We ran hybrid DFT (HSE06) on an O vacancy near the interface of La-doped HfO2/SiO2 on Si(001) (4.8 Å into the amorphous HfO2 from interface 2, the first interface of SiO2 with HfO2, total charge +1, reaction: H in the O vacancy → the vacancy + H on a nearby anion) (remark: one path at one site in one model; the products have a lower arrangement; not checked against measurements) and found that its reverse energy barrier is 0.65 eV and its reaction energy is 2.15 eV.
We ran transition-state theory on ωB97M-V//r²SCAN+rVV10 on (benzene)(1,3-cyclohexadiene)ruthenium adsorbed on a full inhibitor layer of acetic acid (bound by AcOH + OH* → C2H3O2* + H2O; 0.7 per nm²) on methylated amorphous SiO2 (a model of SiOCH), with 2.8 Si-CH3 and 1.4 OH per nm² (1.45 nm² cell, gas at 10 Pa) (remark: not checked against measurements; one patch of a glass that a learned potential made; the slab may have a lower form; with estimated vibrations) and found that its log10 θ_mol,eq (fractional, non-reactive) at 250 °C is -8.3.
We ran r²SCAN-D4//ωB97X-D3(BJ) on the formation of W(SiH₂Cl)Cl₄ from WCl₅ and SiH₂ via gas-phase insertion (remark: the same calculation in ωB97M-V missed its lab check on transition metals' reaction enthalpies; strong spin-orbit coupling is left out; the bond is only partly broken in the product) and found that its enthalpy change of the reaction at 298 K is -258.5 kJ mol⁻¹.
When the gas-phase dissociative electron attachment e⁻ + WF5(NEtMe) → WF4(NEtMe)⁻ + F is calculated with B2GP-PLYP-D3(BJ)//ωB97X-D3(BJ) (remark: not checked against measurements), the 0 K thermochemical limit for the reaction is 3.20 eV.
When one Cr atom on a free-standing GaSe monolayer missing one Se atom from its upper face is calculated with RPBE on r²SCAN+rVV10 geometries (remark: the same calculation in r2SCAN+rVV10 missed its lab check), the adsorption energy at the most stable site, relative to the isolated atom (positive = bound) is 2.87 eV and the ΔE at the most stable site, relative to an adatom on the defect-free sheet is -2.29 eV.
When the gas-phase dissociation Si(CH2Ph)(OMe)3 → Si(CH2Ph)(OMe)2 + OCH3 is calculated with PBE0-D3(BJ)//ωB97X-D3(BJ) (remark: not checked against measurements), the bond cleavage energy at 0 K is 4.92 eV.
We ran r²SCAN+rVV10 on the reaction Ti-O + NH3 → Ti-NH2 + H-O of one molecule with one Ti-O bond in amorphous TiO2 (at one 1.92 Å bond picked for a low transition state, with the attacked Ti bonded to 5 O, and the leaving O to 3 Ti at angles of 105° and 114° to the bond, before the molecule comes) (remark: a learned potential made the glass) and found that its net charge on the attacked Ti by Bader partitioning is 2.29 e and its Bader charge on the leaving O atom is -1.18 e.
When atomic Br adsorbed on fluorinated α-Al2O3(0001), with 15.3 bridging F per nm² (adsorbate density 0.73 nm^-2) is calculated with r²SCAN+rVV10, the E_def(surface) is 0.00 eV, the interaction energy of the deformed adsorbate and surface is -0.16 eV, the dispersion component of the adsorption energy from the nonlocal correlation functional is -0.10 eV and the zero-point energy change upon adsorption (ΔZPE) is 0.00 eV.